Simulation summary

formula & space group & system & theory & remark & result \\
\hline
cubic IrAl & Pm-3m, No. 221 & vacancy-mediated W diffusion, on Ir's site, paired with a vacancy of Ir & r²SCAN & a structure wasn't relaxed in its final electronic state & Bader atomic charge of tungsten in the transition-state configuration -2.06 e; m_W at the TS 0 Bohr magnetons; relaxation volume at the saddle point 5.1 Å3; closest W-Al contact in the saddle-point configuration 2.55 angstrom; closest W-Ir contact in the saddle-point configuration 2.94 angstrom \\
adsorbate-free W (110) facet & - & surface W atom (bonded to 10 W, and to C of the adsorbate; level with the adsorbate-free surface's top heavy atom; one of 3 alike) beside reacted CF2 (split into CF (on W) and F (on W)), coverage 0.88 per nm² & r2SCAN on r2SCAN+rVV10 geometries & other products may be lower & Bader charge on W in the ground state 0.27 e; Bader charge on W in the core-hole state, including the charge of the hole -0.33 e; range of initial-state W 4f7/2 core-level shifts among like atoms (max − min) 0.23 eV \\
W dissolved interstitially in amorphous silicon nitride SiN:H with 20% H & - & charge 0, mean over cells' lowest sites & r²SCAN & the glass is a bond-switching model & Bader effective charge of W, positive for electron loss 1.37 e; net magnetic moment (spin) 1 Bohr magnetons \\
α-quartz SiO2(10-10) with 7.6 vicinal silanols per nm² & - & W atom (in F5W; bonded to 5 F, and to O of the surface) of the adsorbed product of the step O-H* + WF6 → O-WF5* + HF, coverage 0.76 per nm² & r2SCAN on r2SCAN+rVV10 geometries & the product may have lower forms & Bader charge on W in the ground state 3.38 e \\
adsorbate-free Ta (110) facet & - & W atom (in Cl4W; bonded to 4 Cl, and to 4 Ta of the surface) of the adsorbed product of the step WCl5 → WCl4* + Cl*, coverage 0.81 per nm² & r2SCAN on r2SCAN+rVV10 geometries & the product may have lower forms & Bader charge on W in the ground state 0.40 e; Bader charge on W in the core-hole state, including the charge of the hole 0.11 e; number of electrons gained by the adsorbate on core-hole formation from Bader analysis, which overestimates the charge transfer 1.15 \\
trigonal diniobium nitride (Nb₂N) & P-31m, No. 162 & W interstitial (Wᵢ) & r²SCAN & - & QTAIM atomic charge q(W) -1.07 e; atomic magnetic moment of tungsten 0 Bohr magnetons; relaxation volume ΔV_rel 20.6 Å3; closest W-Nb contact 2.26 angstrom \\
orthorhombic rhodium silicide (RhSi) & Pnma, No. 62 & one added atom of tungsten, having taken the site of one Rh, which it pushed off & r²SCAN & - & QTAIM atomic charge q(W) 0.56 e; atomic magnetic moment of tungsten 0.46 Bohr magnetons; relaxation volume ΔV_rel 24.1 Å3; closest W-Si contact 2.47 angstrom; closest W-Rh contact 2.48 angstrom \\
hexagonal niobium disilicide (NbSi₂) & P6₂22, No. 180 & Wᵢ migration & r²SCAN & - & Bader charge on W in the most stable configuration -1.16 e; m_W, lowest-energy state 0 Bohr magnetons; defect relaxation volume in the ground state 26.3 Å3; shortest W–Si interatomic distance in the most stable configuration 2.28 angstrom; shortest W–Nb interatomic distance in the most stable configuration 2.58 angstrom \\